DFT results

Al3Sc [Pm-3m], Cu3Au-type (L1_2) structure, compressive loading along [111], other stress components fully relaxed by r²SCAN (remark: past the first instability in r2SCAN) -> shortest Al–Sc bond length at peak stress among bonds present in the unstrained crystal 2.63 angstrom, length of the longest original Al–Sc bond at the stress maximum 3.12 angstrom, d_min(Al–Al) at peak stress (neighbor pairs of the unstrained lattice) 2.63 angstrom, longest Al–Al bond length at peak stress (bonds as defined in the unstrained crystal) 3.12 angstrom